Calculated properties

V3N2 (space group R-3c)
functional: DFT (r2SCAN)
D(E<sub>F</sub>): 0.70 per eV per atom

H<sub>4</sub>PbSe (space group Cmcm)
functional: r2SCAN+rVV10
hole eff. mass (c direction): 0.92 mₑ
effective hole mass parallel to a: 1.1 mₑ
hole effective mass along the b axis: 3.5 mₑ